First-principles data

crystal; symmetry; method; bulk modulus K [GPa]
LiMgVO4; Cmcm; r2SCAN+rVV10; 108